DFT results

compound & space group & method & cell volume per atom [Å³/atom] \\
\hline
BaLa2Co & P-3m1 & r2SCAN & 37 \\
WMo$_{2}$STe$_{4}$Se & Cm, #8 & rev-vdW-DF2 & 24 \\
Cs$_{6}$P$_{2}$Se$_{5}$S & Cm, #8 & PBEsol & 36 \\
Y$_{5}$ScRh$_{3}$Pd$_{3}$ & Imm2, #44 & PET-MAD-S 1.6 (machine-learned potential) & 20 \\